Calculated properties

With TPSS, we obtain for Ag2SnSTeSe [Cc] (remark: doubtful: it includes the strain energy of another functional's geometry) an Ag2SnSSe2–Ag2SnSTe2 mixing energy (Cmc21 endmembers as reference) of 1.479 meV atom⁻¹.